Calculated properties

Q: What does SevenNet-0 (machine-learned potential) give for Mn4CoRh7Al4 [P-43m]?
A: The formation enthalpy is -0.66 eV per atom.

Q: What does r2SCAN+D3(BJ) give for C8H6Cl2N2 [#29]?
A: The formation enthalpy is -0.14 eV per atom.

Q: What does PET-OMat-S (machine-learned potential) give for ScSiGe [#63]?
A: The formation enthalpy is -0.43 eV per atom.

Task: estimate the PET-OMAD-S (machine-learned potential) result for Li3Y3Pd2PtSi3 [#44].
Answer: formation enthalpy -0.75 eV per atom

Task: estimate the PET-OMat-S (machine-learned potential) result for Lu3ZrAs4 [#65].
Answer: formation enthalpy -1.37 eV per atom

Q: What does LAK give for Pb2HgSeTe2 [#139] (remark: doubtful: it includes the strain energy of another functional's geometry)?
A: The formation enthalpy is -0.27 eV per atom.

Q: What does PBEsol give for MgGa [#12]?
A: The formation enthalpy is -0.13 eV per atom.
Measurements on MgGa (I41/a) find a formation enthalpy of -26 kJ/mol, or -0.13474 eV/atom (referred to solid Mg and solid Ga).

Task: estimate the HSE06 result for MgGeSe2 [#123].
Answer: formation enthalpy -0.77 eV per atom

Q: What does LDA give for HfTaAl [P63/mmc]?
A: The formation enthalpy is -0.25 eV per atom.

Q: What does MACE-MPA-0 (machine-learned potential) give for Y5Ge2O12 [C2/m]?
A: The formation enthalpy is -3.07 eV per atom.

Q: What does MS-B86bl give for TiNb2Ge2 [P4/mbm] (remark: doubtful: it includes the strain energy of another functional's geometry)?
A: The formation enthalpy is -0.63 eV per atom.

Q: What does r2SCAN give for CsHAs2MoO9 [#14]?
A: The formation enthalpy is -1.64 eV per atom.

Q: What does r2SCAN+rVV10 give for Hf4Fe3Zn [P4/mmm]?
A: The formation enthalpy is -0.15 eV per atom.

Q: What does LDA give for YInCu2O2Se2 [P4mm] (remark: doubtful: it includes the strain energy of another functional's geometry)?
A: The formation enthalpy is -1.43 eV per atom.

Task: estimate the SevenNet-l3i5 (machine-learned potential) result for BaCu2Al [#166].
Answer: formation enthalpy -0.21 eV per atom

Q: What does AM05 give for K3ScH2F4 [#12] (remark: doubtful: it includes the strain energy of another functional's geometry)?
A: The formation enthalpy is -2.25 eV per atom.

Q: What does r2SCAN give for ordered BeSiP1.5Sb0.5 [#5]?
A: The formation enthalpy is -0.27 eV per atom.

Task: estimate the SevenNet-l3i5 (machine-learned potential) result for V6CuTeSe [#174] (remark: doubtful: it relaxed to a cell whose proportions differ from the given one's by over 8%).
Answer: formation enthalpy -0.06 eV per atom

Q: What does r2SCAN+D3(BJ) give for In2CAt2 [P-3m1]?
A: The formation enthalpy is 0.24 eV per atom.

Q: What does r2SCAN+rVV10 give for Ta6CrMo5 [#71]?
A: The formation enthalpy is -0.13 eV per atom.

Q: What does mBEEF give for Ag2InAsS4 [#39] (remark: doubtful: it includes the strain energy of another functional's geometry)?
A: The formation enthalpy is -0.27 eV per atom.

Task: estimate the PBEsol result for BiSb3S6 [C2/c].
Answer: formation enthalpy -0.07 eV per atom

Q: What does HSE06 give for Hf2NbSe3Te3 [#156] (remark: doubtful: it includes the strain energy of another functional's geometry)?
A: The formation enthalpy is -1.05 eV per atom.

Q: What does rev-vdW-DF2 give for Ge3Bi2Te6 [#166]?
A: The formation enthalpy is -0.15 eV per atom.
Experiment gives Ge3Bi2Te6 (R-3m) a formation enthalpy of -234 kJ/mol.

Task: estimate the RPA@r2SCAN result for SrCdO2 [#123].
Answer: formation enthalpy -2.10 eV per atom

Q: What does optB88-vdW give for IrCo3Al4 [#123]?
A: The formation enthalpy is -0.70 eV per atom.

Q: What does OFR2 give for Ba2HfSe4 [#139] (remark: doubtful: it includes the strain energy of another functional's geometry)?
A: The formation enthalpy is -1.89 eV per atom.

Q: What does r2SCAN+rVV10 give for HfNbSeTe3 [Pm]?
A: The formation enthalpy is -0.84 eV per atom.

Task: estimate the r2SCAN result for K2AgAsSeS3 [Cm].
Answer: formation enthalpy -0.67 eV per atom

Task: estimate the rev-vdW-DF2 result for PbGe8C7 [#156].
Answer: formation enthalpy 0.79 eV per atom

Task: estimate the PBEsol result for Co2CuIn4 [#12].
Answer: formation enthalpy 0.19 eV per atom

Q: What does WC give for NaAu3ZrTe4 [#44] (remark: doubtful: it includes the strain energy of another functional's geometry)?
A: The formation enthalpy is -0.39 eV per atom.